Computed values

Task: estimate the DFT (r2SCAN) result for CaBeO$_{2}$ (P2$_{1}$/c).
Answer: ρ$_{calc}$ 3.23 g cm⁻³ and cohesion energy 5.93 eV per atom

Q: What does DFT (r2SCAN) give for TiRu$_{2}$Os$_{3}$Al$_{4}$ (R$\bar{3}$m)?
A: The ρ$_{calc}$ is 11.30 g cm⁻³, the E$_{hull}$ (compound itself excluded from the hull) is 21 meV/atom, the cohesion energy is 6.23 eV per atom and the electronic density of states at the Fermi level N(E$_{F}$) is 0.74 per eV per atom.

Q: What does r2SCAN+rVV10 give for Cs$_{2}$RbTe$_{2}$ (C2/m)?
A: The ρ$_{calc}$ is 3.99 g cm⁻³, the E$_{hull}$ (compound itself excluded from the hull) is 65 meV/atom and the cohesion energy is 2.60 eV per atom.

Task: estimate the DFT (r2SCAN) result for lacunar spinel GaMo$_{4}$S$_{8}$ (F$\bar{4}$3m).
Answer: ρ$_{calc}$ 5.02 g cm⁻³, E$_{hull}$ (compound itself excluded from the hull) -11 meV/atom and cohesion energy 4.68 eV per atom